crystal  theory  remark  result
LaH2(111)/LiF(100) interface  r2SCAN+rVV10  this method failed a lab check: work of separation  ideal work of separation 0.333 J/m^2
GaAs(110)/AgBr(100) interface, lattice match 3  r2SCAN+rVV10  -  ideal work of separation 0.413 J/m^2; shortest interatomic distance across the interface 2.49 Å; interfacial dipole -0.336 eV